DFT results

crystal; symmetry; system; functional; remark; result
TiNb3N6; No. 11; -; r2SCAN; -; net magnetization 0.00 μB per atom
kesterite-type Ag2ZnGeS4; -; -; an optimally tuned hybrid (PBE-based); -; "tuned percentage of short-range HF exchange 27.1 %; spread of the Wannier function used for tuning 2.24 Å²"
Cu3(AsO4)2; P-1; neutral O vacancy; r2SCAN; -; M_tot(with vacancy) − M_tot(pristine) 0.00 Bohr magnetons
Sc5AsS4; No. 12; -; r²SCAN+rVV10; 100% if the elements aren't told apart; area fraction of the dominant facet family in the Wulff shape 67 %